CsPb2Cl5 (space group Immm), (100) surface, 6.5 Å film | HLE16 | EA 3.6 eV
Bi4S5Se (space group C2/m), (010) surface, 8.1 Å film | MS1 | EA 4.5 eV
Sr2UCu2S5 (space group C2/m), (010) surface, 7.8 Å film | HSE12 | EA 3.5 eV
Gd2Te3 (space group Pnma), (100) surface, 17.9 Å film | HSE06 hybrid DFT | EA 4.8 eV
ZnCa2NAs (space group P2_1/m), (100) surface, 19.0 Å thick film | PBEsol+D3 | EA 1.2 eV
Fe2P2O7 (iron(II) pyrophosphate) (space group P2_1/c), (010) surface, 4.9 Å thick film | r2SCAN+rVV10 | EA 3.9 eV
SrLaGaO4 (strontium lanthanum gallate) (space group I4mm), (100) surface, 7.7 Å thick film | r2SCAN meta-GGA | EA 1.5 eV
SrBaSi (space group Pnma), (100) surface, 8.4 Å thick film | HSE06 hybrid DFT | EA 1.7 eV